Simulation summary

Within r²SCAN+rVV10, Ba₂MgS₂Br₂ (space group I4/mmm) is found to have a distance to the next valence band of 0.36 eV.
C₆H₂₀Cl₂N₄O₄S (space group C2/c) was studied in r²SCAN+rVV10, where its electron density of states mass equals 2.0 m_e, its effective density of conduction states at 300 K equals 7.1e+19 per cm³, its distance to the next conduction band equals 0.29 eV, its hole density of states mass equals 25 m_e, its effective density of valence states at 300 K equals 3.1e+21 per cm³ and its distance to the next valence band equals 0.00 eV.
Ca₂MgAu₄Sn₃ (space group P-4m2) was studied in r2SCAN, where its mean Bader charge (Ca) equals 1.46 e, its mean Bader charge (Mg) equals 1.55 e, its mean Bader charge (Au) equals -1.26 e and its mean Bader charge (Sn) equals 0.19 e.
La2Te2S (space group Cmc21) was studied in r²SCAN+rVV10, where its volume equals 33 Å³ per atom.
Within r2SCAN, Cr₁₂BP₃ (space group P1) is found to have a resistivity times mean free path along worst axis of 109 ×10⁻¹⁶ Ω m² and a spin polarisation of current of -33 %.
Within r2SCAN, CaPtCu (space group Imma) is found to have a volume of 17 Å³ per atom.
Within r²SCAN+U, RbKMnO₄ (space group Pnma) is found to have a mean spins with what they induce (Mn) of 1 μB.
Within r2SCAN, Zr5CBi3 (space group P63/mcm) is found to have an absorption of a small sphere in water (400 to 700 nm) of 14 μm²/μm³ and an absorption of a small sphere in water (700 to 1350 nm) of 4.9 μm²/μm³.
Within r2SCAN, tetragonal Cu₃SnS₄ is found to have a mean interband ε2 from 800 to 2500 nm of 3.9.
Within r²SCAN+U, NiPdF₅ (space group P-1) is found to have a mean Bader basin volume (Ni) of 8.9 Å³, a mean Bader basin volume (Pd) of 12.7 Å³ and a mean Bader basin volume (F) of 14.2 Å³.
Within r²SCAN+rVV10, AgPd₃Te₆ (space group R3) is found to have a field gradient Vzz (Ag) of 3.71 ×10²¹ V/m² and a field gradient's asymmetry (Ag) of 0.00.
InAl₂CrS₆ (space group C2/c) was studied in r2SCAN, where its mean electron mass equals 2.20 electron masses.